Cr3O(PO4)3 (P21/m) / r2SCAN+U / PDOS(E_F) of chromium 3d orbitals per eV per atom of Cr: 0.55 / PDOS(E_F) of phosphorus 3p orbitals per eV per atom of P: 0.009 / PDOS(E_F) of oxygen 2p orbitals per eV per atom of O: 0.18
Ca3CuGe2 (Pnma) / r2SCAN / PDOS(E_F) of calcium 3d orbitals per eV per atom of Ca: 0.31 / PDOS(E_F) of copper 3d orbitals per eV per atom of Cu: 0.24 / PDOS(E_F) of germanium 4s orbitals per eV per atom of Ge: 0.008 / PDOS(E_F) of germanium 4p orbitals per eV per atom of Ge: 1.12